Within BLYP, Mn2SSe in R-3m is found to have a net moment of 0.00 μB/atom.